Simulation summary

## strontium calcium bismuth oxide (Sr₇CaBi₁₂O₃₈) in R3, no. 146
r2SCANh results
formation energy: -1.54 eV per atom

## cesium platinum selenide (Cs₂PtSe₂) in Immm, no. 71
r2SCAN+rVV10 results
formation energy: -1.09 eV per atom